Computed values

Task: estimate the r²SCAN result for hexagonal intermetallic LaNiIn in P-62m.
Answer: ΔE_f -0.50 eV/atom

Task: estimate the r²SCAN result for BaPd2Zn2 in Fddd.
Answer: ΔE_f -0.55 eV/atom